First-principles data

crystal, case, functional, remark, result
amorphous In2O3 (a-In2O3), "In atom (bonded to 6 O; 3.12 Å from the defect) at interstitial H (charge -1; as H on metal; nearest metals In at 1.9 Å, In at 2.7 Å, In at 2.9 Å, In at 3.1 Å and In at 3.2 Å)", LAK on r2SCAN geometries, "such values missed their lab check, which had only other elements; a learned potential made the glass; usually not the lowest form at this charge", ¹¹⁵In quadrupolar coupling constant C_Q -242 MHz
amorphous InZnO_x (In/Zn = 2/1), "In atom (bonded to 5 O; to 4 O without the defect; 3.77 Å from the defect) at an O vacancy holding one H (charge -1; as H on metal; the missing O was bonded to 3 In and 1 Zn; nearest metals In at 1.8 Å, In at 2.3 Å, Zn at 2.7 Å, In at 3.7 Å and In at 3.8 Å)", HSE06 on r2SCAN geometries, "such values missed their lab check, which had only other elements; a learned potential made the glass; it may ionize in a larger cell; metals trap two of the electrons, and in HSE06 such forms are almost never as stable as charge +1", ¹¹⁵In quadrupolar coupling constant C_Q -320 MHz
amorphous In-Ga-Zn oxide (In:Ga:Zn = 1:2:1), "In atom (with a share of the trapped electrons; neighbours O at 2.10, 2.12, 2.26 and 2.57 Å; nearest metal Ga at 2.72 Å; 1.48 Å from the defect) at an O vacancy with one H 3.3 Å away (charge -1; as H on metal; the missing O was bonded to 2 Ga and 1 Zn; the metals nearest to the vacant site are In at 1.5 Å, Ga at 1.8 Å, Zn at 2.1 Å, In at 3.2 Å and Ga at 3.3 Å)", HSE06 on r2SCAN geometries, "such values missed their lab check, which had only other elements; a learned potential made the glass; metals trap two of the electrons, and in HSE06 such forms are almost never as stable as charge +1", ¹¹⁵In quadrupolar coupling constant C_Q -368 MHz; quadrupole asymmetry parameter η 0.62
amorphous InGaO_x (In/Ga = 1/1), "In atom (bonded to 5 O; 3.66 Å from the defect) at interstitial H (charge +1; as a hydroxyl; nearest metals In at 2.5 Å, Ga at 2.5 Å, Ga at 2.7 Å, Ga at 3.1 Å and Ga at 3.1 Å)", HSE06 on r2SCAN geometries, "such values missed their lab check, which had only other elements; a learned potential made the glass; includes a lasting rearrangement of the glass", ¹¹⁵In quadrupolar coupling constant C_Q 92 MHz
amorphous phase of In-Ga-Zn-O with 5:1:3 cation stoichiometry, "In atom (bonded to 5 O at 2.02 to 2.34 Å), defect-free, quenched sample 5", HSE06 on r2SCAN geometries, "such values missed their lab check, which had only other elements; a learned potential made the glass", ¹¹⁵In quadrupolar coupling constant C_Q -355 MHz
amorphous InGaO_x (In/Ga = 2/1), "In atom (bonded to 6 O; 3.90 Å from the defect) at an O vacancy (charge +2; the missing O was bonded to 3 Ga; nearest metals Ga at 2.2 Å, Ga at 2.5 Å, Ga at 2.6 Å, Ga at 2.8 Å and Ga at 3.1 Å)", LAK on r2SCAN geometries, "such values missed their lab check, which had only other elements; a learned potential made the glass; the structure isn't a minimum in HSE06; the sign means little, as η is near 1", ¹¹⁵In quadrupolar coupling constant C_Q -183 MHz
amorphous InZnO_x (In/Zn = 5/1), "In atom (bonded to 4 O at 2.06 to 2.14 Å), defect-free, quenched sample 5", HSE06 on r2SCAN geometries, "such values missed their lab check, which had only other elements; a learned potential made the glass", ¹¹⁵In quadrupolar coupling constant C_Q 372 MHz
amorphous phase of In-Ga-Zn-O with 2:1:1 cation stoichiometry, "In atom (bonded to 5 O; to 4 O without the defect; 3.99 Å from the defect) at an O vacancy with one H 2.6 Å away (charge -1; as H on metal; the missing O was bonded to 2 In and 2 Zn; the metals nearest to the vacant site are Zn at 1.6 Å, In at 1.9 Å, In at 2.1 Å, Zn at 2.5 Å and Zn at 3.5 Å)", LAK on r2SCAN geometries, "such values missed their lab check, which had only other elements; a learned potential made the glass; metals trap two of the electrons, and in HSE06 such forms are almost never as stable as charge +1", ¹¹⁵In quadrupolar coupling constant C_Q 238 MHz
amorphous In-Ga-Zn oxide (In:Ga:Zn = 3:1:1), "In atom (bonded to 6 O; 3.67 Å from the defect) at an O vacancy holding two H (charge 0; as two H on metals; the missing O was bonded to 4 In; nearest metals In at 2.1 Å, In at 2.2 Å, In at 2.4 Å, In at 2.6 Å and In at 3.8 Å)", HSE06 on r2SCAN geometries, "such values missed their lab check, which had only other elements; a learned potential made the glass; the structure isn't a minimum in HSE06", ¹¹⁵In quadrupolar coupling constant C_Q -217 MHz
amorphous phase of In-Ga-Zn-O with 4:1:1 cation stoichiometry, "In atom (bonded to 6 O; 3.87 Å from the defect) at an O vacancy holding one H (charge -1; as H on metal; the missing O was bonded to 4 In; nearest metals In at 1.9 Å, In at 1.9 Å, In at 2.2 Å, In at 2.7 Å and In at 3.9 Å)", HSE06 on r2SCAN geometries, "such values missed their lab check, which had only other elements; a learned potential made the glass; it may ionize in a larger cell; metals trap two of the electrons, and in HSE06 such forms are almost never as stable as charge +1", ¹¹⁵In quadrupolar coupling constant C_Q -202 MHz
amorphous InZnO_x (In/Zn = 1/2), "In atom (bonded to 6 O; 2.70 Å from the defect) at interstitial H (charge -1; as a hydroxyl; nearest metals Zn at 2.4 Å, Zn at 2.4 Å, In at 2.6 Å, In at 2.7 Å and Zn at 2.7 Å)", LAK on r2SCAN geometries, "such values missed their lab check, which had only other elements; a learned potential made the glass; it may ionize in a larger cell; metals trap two of the electrons, and in HSE06 such forms are almost never as stable as charge +1; includes a lasting rearrangement of the glass", ¹¹⁵In quadrupolar coupling constant C_Q 206 MHz
a-InGaZnO4 obtained at a quenching rate of 3 K ps⁻¹, "In atom (bonded to 6 O at 2.12 to 2.30 Å), defect-free, quenched sample 6", HSE06 on r2SCAN geometries, "such values missed their lab check, which had only other elements; a learned potential made the glass", ¹¹⁵In quadrupolar coupling constant C_Q -125 MHz
amorphous phase of In-Ga-Zn-O with 2:1:2 cation stoichiometry, "In atom (bonded to 5 O and 1 H; to 5 O without the defect; 2.15 Å from the defect) at an O vacancy with one H 3.5 Å away (charge -1; as H on metal; the missing O was bonded to 1 In, 1 Ga and 1 Zn; the metals nearest to the vacant site are Zn at 1.7 Å, In at 1.9 Å, In at 2.4 Å, Zn at 3.3 Å and In at 3.4 Å)", LAK on r2SCAN geometries, "such values missed their lab check, which had only other elements; a learned potential made the glass; it may ionize in a larger cell; metals trap two of the electrons, and in HSE06 such forms are almost never as stable as charge +1", ¹¹⁵In quadrupolar coupling constant C_Q -227 MHz
amorphous InGaO_x (In/Ga = 3/1), "In atom (bonded to 6 O at 2.11 to 2.45 Å), defect-free, quenched sample 6", HSE06 on r2SCAN geometries, "such values missed their lab check, which had only other elements; a learned potential made the glass", ¹¹⁵In quadrupolar coupling constant C_Q 205 MHz
amorphous phase of In-Ga-Zn-O with 10:1:1 cation stoichiometry, "In atom (bonded to 5 O at 2.08 to 2.24 Å), defect-free, quenched sample 5", HSE06 on r2SCAN geometries, "such values missed their lab check, which had only other elements; a learned potential made the glass", ¹¹⁵In quadrupolar coupling constant C_Q 212 MHz
amorphous phase of In-Ga-Zn-O with 1:4:1 cation stoichiometry, "In atom (bonded to 5 O; 3.75 Å from the defect) at interstitial H (charge -1; as H on metal; nearest metals Ga at 1.8 Å, In at 1.9 Å, Ga at 2.2 Å, Ga at 3.2 Å and Ga at 3.3 Å)", HSE06 on r2SCAN geometries, "such values missed their lab check, which had only other elements; a learned potential made the glass; usually not the lowest form at this charge; includes a lasting rearrangement of the glass", ¹¹⁵In quadrupolar coupling constant C_Q 296 MHz
amorphous In-Ga oxide (In:Ga = 1:2), "In atom (bonded to 6 O at 2.07 to 2.53 Å), defect-free, quenched sample 4", HSE06 on r2SCAN geometries, "such values missed their lab check, which had only other elements; a learned potential made the glass", ¹¹⁵In quadrupolar coupling constant C_Q -174 MHz
amorphous InZnO_x (In/Zn = 1/1), "In atom (bonded to 6 O; 3.34 Å from the defect) at interstitial H (charge -1; as a hydroxyl; nearest metals In at 2.5 Å, In at 2.5 Å, In at 2.7 Å, Zn at 2.8 Å and In at 2.9 Å)", r2SCAN, "such values missed their lab check, which had only other elements; a learned potential made the glass; it may ionize in a larger cell; metals trap two of the electrons, and in HSE06 such forms are almost never as stable as charge +1", ¹¹⁵In quadrupolar coupling constant C_Q 150 MHz; quadrupole asymmetry parameter η 0.70
amorphous phase of In-Ga-Zn-O with 3:2:1 cation stoichiometry, "In atom (bonded to 5 O; to 6 O without the defect; 2.43 Å from the defect) at an O vacancy holding one H (charge -1; as H on metal; the missing O was bonded to 2 In, 1 Ga and 1 Zn; nearest metals Ga at 1.9 Å, Zn at 2.1 Å, In at 2.2 Å, In at 2.4 Å and In at 3.6 Å)", LAK on r2SCAN geometries, "such values missed their lab check, which had only other elements; a learned potential made the glass; it may ionize in a larger cell; metals trap two of the electrons, and in HSE06 such forms are almost never as stable as charge +1; the sign means little, as η is near 1", ¹¹⁵In quadrupolar coupling constant C_Q 194 MHz
amorphous phase of In-Ga-Zn-O with 2:1:3 cation stoichiometry, "In atom (bonded to 6 O; to 5 O without the defect; 3.34 Å from the defect) at interstitial H (charge -1; as H on metal; nearest metals Ga at 1.6 Å, Zn at 1.9 Å, Zn at 3.1 Å, In at 3.2 Å and In at 3.3 Å)", r2SCAN, "such values missed their lab check, which had only other elements; a learned potential made the glass; usually not the lowest form at this charge; includes a lasting rearrangement of the glass", ¹¹⁵In quadrupolar coupling constant C_Q 296 MHz; quadrupole asymmetry parameter η 0.67
amorphous InZnO_x (In/Zn = 1/5), "In atom (bonded to 5 O; 3.52 Å from the defect) at an O vacancy holding two H (charge 0; as two H on metals; the missing O was bonded to 4 Zn; nearest metals Zn at 1.7 Å, Zn at 2.0 Å, Zn at 2.1 Å, Zn at 2.6 Å and In at 3.1 Å)", HSE06 on r2SCAN geometries, "such values missed their lab check, which had only other elements; a learned potential made the glass", ¹¹⁵In quadrupolar coupling constant C_Q -107 MHz
amorphous phase of In-Ga-Zn-O with 1:1:4 cation stoichiometry, "In atom (bonded to 6 O; 3.77 Å from the defect) at an O vacancy holding one H (charge -1; as H on metal; the missing O was bonded to 1 In and 3 Zn; nearest metals Zn at 1.7 Å, Zn at 1.9 Å, Zn at 2.0 Å, In at 2.4 Å and Zn at 3.6 Å)", r2SCAN, "such values missed their lab check, which had only other elements; a learned potential made the glass; it may ionize in a larger cell; metals trap two of the electrons, and in HSE06 such forms are almost never as stable as charge +1; includes a lasting rearrangement of the glass", ¹¹⁵In quadrupolar coupling constant C_Q 247 MHz; quadrupole asymmetry parameter η 0.31
amorphous phase of In-Ga-Zn-O with 5:1:6 cation stoichiometry, "In atom (bonded to 5 O at 2.06 to 2.38 Å), defect-free, quenched sample 7", r2SCAN, "such values missed their lab check, which had only other elements; a learned potential made the glass; the sign means little, as η is near 1", ¹¹⁵In quadrupolar coupling constant C_Q -274 MHz; quadrupole asymmetry parameter η 1
amorphous phase of In-Ga-Zn-O with 2:3:1 cation stoichiometry, "In atom (bonded to 5 O; 3.95 Å from the defect) at an O vacancy (charge 0; the missing O was bonded to 1 In and 2 Ga; nearest metals Ga at 1.7 Å, Ga at 1.8 Å, In at 2.6 Å, In at 3.2 Å and Zn at 3.5 Å)", r2SCAN, "such values missed their lab check, which had only other elements; a learned potential made the glass", ¹¹⁵In quadrupolar coupling constant C_Q -248 MHz; quadrupole asymmetry parameter η 0.75